amorphous Si2N2O network, reaction Si-O + HF → Si-F + H-O of one molecule with one Si-O bond, at one 1.61 Å bond picked as typical, with the attacked Si bonded to 3 O and 1 N, and the leaving O to 2 Si at an angle of 122° to the bond by r2SCAN+rVV10 (remark: this method missed its lab check on reaction energies; a learned potential made the glass; the attacked bond doesn't fully break) => free energy of reaction (each gas at 1 bar, 25 °C) 1.34 eV, free energy of reaction (each gas at 1 bar, 400 °C) 1.92 eV, free energy of reaction (each gas at 1 bar, 900 °C) 2.67 eV
Pca2₁ Hf0.5Zr0.5O2 with 18.8% Ce on the cation sites, stress-free, one quasi-random Hf13Zr13Ce6O64 cell, uniform polarization reversal with oxygen crossing the cation planes, through Pbcm by r2SCAN+rVV10 (remark: not checked against measurements) => switching barrier 133.3 meV per formula unit, energy of the reversed state relative to the start, with the dopants left in place 2.1 meV per formula unit, spontaneous polarization (half the charge switched along c) 73.2 μC/cm²
a-Si3N4 with an areal density of 4.3 per nm² for NH2 and 4.3 per nm² for NH, reaction N-H* + AlHMe2 → N-AlMe2* + H2 (AlHMe2 = hydridodimethylaluminium), 1.16 nm² cell by HSE06-D3(BJ)//r2SCAN+rVV10 (remark: r2SCAN+rVV10 missed its lab check on barriers; a higher saddle may lie on the way; its edge-sharing tetrahedra may be unusually reactive; one patch of a glass that a learned potential made; the slab has a lower form) => activation barrier (from the adsorbed state) 0.81 eV, transition-state energy (relative to the separated reactants) -1.18 eV
adsorbate-free Mo(110), F atom (in F3Si; bonded to Si) of reacted SiF4 (split into F3Si (on Mo) and F (on Mo)), coverage 0.89 per nm² by RPBE ΔSCF on r2SCAN+rVV10 geometries (remark: its lab check passed, but had no case like this; other products may be lower) => core-level F 1s binding energy (from the Fermi level, calibrated to one measured line) 685.85 eV